First-principles data

Formula, Space group, Functional, Result
Pd4 Zn4 Zr3, Immm, DFT (r2SCAN), E_f -0.53 eV atom⁻¹
Ba4 O12 Ru3 Sr1, P63mc, DFT (r2SCAN), E above hull 5 meV/atom; cohesive energy per atom 5.39 eV atom⁻¹; mass per unit volume 6.37 g/cc